* YRuSi(100) surface [P4/nmm, No. 129], 6.2 Å film: DFT (r2SCAN) surface energy σ 1.78 J m⁻²